Calculated properties

* hexagonal MoC (space group P-6m2), vacancy-mediated bismuth diffusion, substitutional on the C site, paired with V_C: optB86b-vdW on r2SCAN geometries (remark: not checked against measurements; activation energies built on it missed their lab check) E$_{m}$ in the (001) plane 3.57 eV, upper bound on the migration barrier for three-dimensional diffusion 4.67 eV, highest saddle-point energy for solute jumps, relative to the most stable solute–vacancy pair 3.57 eV
* diffusion of the substitutional Nb–V_Ni complex along the [1-10]-axis Σ3 (111) symmetric tilt grain boundary of NiAl (CsCl type): RPBE (remark: not checked against measurements; the defect's lowest form includes an antisite, and might come apart; a lower path may exist) ΔE$_{m}$ ([1-10]) 2.42 eV, ΔE$_{m}$ ([11-2]) 2.42 eV, migration barrier along the easiest direction, referenced to bulk 0.06 eV, migration barrier in the easiest direction minus the bulk's, plus the segregation energy -1.05 eV
* orthorhombic Mo$_{2}$C (space group Pbcn), vacancy-mediated palladium diffusion, replacing molybdenum, paired with a molybdenum vacancy, with a < c < b: r2SCAN meta-GGA (remark: not checked against measurements; activation energies built on it missed their lab check) migration barrier E$_{m}$ (∥ [001]) 2.84 eV, in-plane (010) migration barrier, upper bound 2.95 eV, upper bound on the migration barrier for three-dimensional diffusion 2.96 eV, highest saddle-point energy for solute jumps, relative to the most stable solute–vacancy pair 1.94 eV
* cubic HfN (space group Fm-3m), vacancy-mediated zirconium diffusion, substitutional on the Hf site, paired with V_Hf: PBEsol on r2SCAN geometries (remark: not checked against measurements; activation energies built on it missed their lab check) 3D migration barrier 4.90 eV, highest saddle-point energy for solute jumps, relative to the most stable solute–vacancy pair 4.87 eV
* Ti (space group P63/mmc), Li migration by the interstitial mechanism: r2SCAN meta-GGA (remark: not checked against measurements; a lower path may be missing; activation energies built on it missed their lab check) migration barrier E$_{m}$ (∥ [001]) 0.20 eV, upper bound on the migration barrier for three-dimensional diffusion 0.41 eV
* diffusion of the pair of substitutional Sb and a vacancy on Si sites along the (011) twin boundary in C54 TiSi2, a < b < c: RPBE (remark: not checked against measurements) ΔE$_{m}$ ([100]) 1.81 eV, ΔE$_{m}$ ([01-1]) 1.65 eV, migration barrier along the easiest direction, referenced to bulk 0.75 eV, migration barrier in the easiest direction minus the bulk's, plus the segregation energy -0.22 eV
* diffusion of the interstitial H along the coincidence interface of Al3Sc(111) with Ru(0001), matched at 3:13 surface cells, rotated by 16.1°, Ru strained by 2.7% and 2.7%: DFT (PBEsol) (remark: the same calculation in r2SCAN missed its lab check; an idealized interface) ΔE$_{m}$ ([10-1]) 0.43 eV, ΔE$_{m}$ ([-12-1]) 0.43 eV, migration barrier along the easiest direction, referenced to bulk 0.23 eV, migration barrier in the easiest direction minus the bulk's, plus the segregation energy -0.42 eV
* cubic RuSi (space group Pm-3m), diffusion of interstitial iron: PBEsol on r2SCAN geometries (remark: not checked against measurements) 3D migration barrier 0.23 eV, transition-state solution energy of Fe, highest saddle, vs. elemental bulk Fe 5.91 eV